Simulation summary

Cu3AlS4 (I-42m) was studied in MACE-MPA-0 (machine-learned potential), where its ΔH_f equals -0.52 eV atom⁻¹.
Within PET-OMat-S (machine-learned potential), Co2TaSi3 (P-4m2) is found to have a ΔH_f of -0.44 eV atom⁻¹.
Within mBEEF, ZrPt5Sb (P4/mmm) is found to have a ΔH_f of -0.84 eV atom⁻¹.
ZrTaTiSi6 (P2) was studied in SCAN+rVV10 (remark: doubtful: it includes the strain energy of another functional's geometry), where its ΔH_f equals -0.48 eV atom⁻¹.
Within PET-OMAD-S (machine-learned potential), AgIn2SbTe2 (I-4m2) is found to have a ΔH_f of -0.16 eV atom⁻¹.
Within rMS-RPBEl, Ba2VO4 (I4/mmm) is found to have a ΔH_f of -2.58 eV atom⁻¹.
ordered Cd0.8Hg0.2S (I-4m2) was studied in SevenNet-l3i5 (machine-learned potential), where its ΔH_f equals -0.54 eV atom⁻¹.
La3YAs4 (Cmmm) was studied in r²SCAN, where its ΔH_f equals -1.83 eV atom⁻¹.
Within AM05, GaAl2N2As (P2_1) (remark: doubtful: it includes the strain energy of another functional's geometry) is found to have a ΔH_f of -0.75 eV atom⁻¹.
CsRbO2Cl (Cm) was studied in HSE06, where its ΔH_f equals -1.12 eV atom⁻¹.
HfTa2V3C3 (P3m1) was studied in PET-OMat-S (machine-learned potential), where its ΔH_f equals -0.51 eV atom⁻¹.
Within HSE06, ScHfMo4 (F-43m) is found to have a ΔH_f of -0.05 eV atom⁻¹.
Cs2TiBr4Cl2 (I4/mmm) was studied in MS1, where its ΔH_f equals -1.80 eV atom⁻¹.
BaCuAl6 (P4/mmm) was studied in PBEsol, where its ΔH_f equals -0.21 eV atom⁻¹.
Within LDA, MgYPdAg (F-43m) (remark: doubtful: it includes the strain energy of another functional's geometry) is found to have a ΔH_f of -0.53 eV atom⁻¹.
Within MACE-MPA-0 (machine-learned potential), TaPO5 (P4/nmm) is found to have a ΔH_f of -2.76 eV atom⁻¹.